Calculated properties

Q: What does LAK on r²SCAN geometries give for an In atom (neighbours O at 2.05, 2.06, 2.19, 2.26, 2.30 and 2.52 Å; nearest metal In at 3.10 Å; 4.59 Å from the defect) at an O vacancy (charge +1; the missing O was bonded to 2 In and 1 Ga; nearest metals In at 1.9 Å, In at 2.2 Å, Ga at 2.9 Å, Ga at 3.2 Å and Zn at 3.2 Å) in amorphous InGaZnO4 of low density (5.53 g/cm³) (remark: not checked against measurements; a learned potential made the glass; the isotropic part lacks core polarization; this form is never the stable one in HSE06)?
A: The ¹¹⁵In Fermi contact hyperfine coupling is 26.1 MHz, the ¹¹⁵In hyperfine interaction along the principal axis of weakest coupling is 25.6 MHz, the intermediate-magnitude principal value of the ¹¹⁵In hyperfine tensor is 26.0 MHz and the A_max(¹¹⁵In) (hyperfine principal value of largest magnitude) is 26.8 MHz.